DFT (r2SCAN) predicts that As1 Sc2 Te1 (No. 166) has a 400–700 nm absorption cross section per volume of a sphere in water in the small-particle limit of 12 μm²/μm³ and a 700–1350 nm absorption cross section per volume of a sphere in water in the small-particle limit of 10 μm²/μm³.